First-principles data

CsO3Te [I4mm, tetragonal] by r2SCAN meta-GGA -> density 5.44 g/cc, atomization energy per atom 3.62 eV atom⁻¹
HfO4Sn [P2/c, monoclinic], bands: hse06, direction: fastest, kelvin: 300, field: 50, length: 50 by ensemble Monte Carlo (on r2SCAN's valleys corrected by HSE06) -> Monte Carlo electron mobility along the field 140 cm2/V·s
Mg2Sb2Te5 [P-3m1, trigonal] by r2SCAN+rVV10 -> net magnetization 0.0 Bohr magnetons per atom
IrPt2Te4 [R-3m, rhombohedral] by r2SCAN+rVV10 -> density 11.07 g/cc, formation energy with respect to competing phases 41 meV per atom, atomization energy per atom 4.60 eV atom⁻¹, N(EF) 0.58 per eV per atom